Calculated properties

| crystal | space group | case | functional | result |
|---|---|---|---|---|
| Br2 Cl2 Cs2 Pb1 | I4/mmm | - | PET-OMat-S (machine-learned potential) | elastic constant C44 3.86 GPa; Poisson's ratio (Hill average) 0.301; longitudinal speed of sound in a polycrystal 2.449 km/s; transverse speed of sound in a polycrystal 1.306 km/s; elastic Debye temperature 123.9 K |
| GaAl2As3 | P3m1 | neutral As vacancy (next to 1 Al and 3 Ga), 24-atom cell | DFT-PBEsol | mean outward shift of the defect site's first shell of neighbours -0.203 Å; largest shift of a host atom 0.531 Å |
| Cd2 Hg1 Se4 Sn1 | I-4 | - | DFT-HSE06 | volume 31.4 Å³ per atom |
| Ag7 Au1 Cu1 Sn2 | Cm | - | DFT-r2SCAN | calculated band gap 0.00 eV |